Computed values

Calculations on CaRh3Ge2 (P6/mmm) with PET-MAD-S 1.6 (machine-learned potential) yield an average volume per atom of 17 Å³/atom. Calculations on FeRuGa (P21/m) with DFT (PBEsol) yield a calculated density of 9.944 g/cm³ and a mean NN distance of 2.507 Å. Calculations on Pt4SiGe3 (Pmm2) with r2SCAN meta-GGA yield an average volume per atom of 20 Å³/atom. With PET-OMAD-S (machine-learned potential), we obtain for KS (P-62m) an average volume per atom of 30 Å³/atom. With mTASK, we obtain for Ag2SnCl6 (R-3) (ε_biax = -3% in the (0001) plane) a computed band gap of 2.9 eV. Calculations on HfZrNb2O8 (Cm) with r2SCAN meta-GGA yield an average distance from the Nb site to its 6 nearest neighbors of 2.067 Å. Calculations on KAcCl4 (R-3m) with HSE06 hybrid DFT yield a calculated density of 3.500 g/cm³ and a mean NN distance of 2.992 Å. Calculations on Ba2ScBiZr2O9 (Cmmm) with r2SCAN meta-GGA yield a median optical excitation energy of 6.718 eV.